Calculated properties

| crystal | symmetry | case | method | calculated energy gap [eV] |
|---|---|---|---|---|
| Cd2InAl3O8 | R-3m | - | B3PW91 | 3.83 |
| tetragonal CuPdPtHf | I-4m2, no. 119 | +2.4% (001) biaxial strain, out-of-plane dimension fixed | HSE06 | 0.00 |
| tetragonal TlBa2SbO6 | I4/m, no. 87 | at 8 GPa | mBEEF | 0.98 |
| monoclinic Sc2Ag2S3Se | C2, no. 5 | -1% equibiaxial strain in (001) | LDA | 1.60 |
| tetragonal MoRu4Nb3 | P4/mmm, no. 123 | - | optB88-vdW | 0.00 |
| tetragonal FeN | I4/mmm, no. 139 | - | WC | 0.00 |
| trigonal CdZn3At8 | P-3m1, no. 164 | - | HSE06+D3 | 2.13 |
| orthorhombic ZnZr | Pnma, no. 62 | - | r²SCAN+SOC | 0.00 |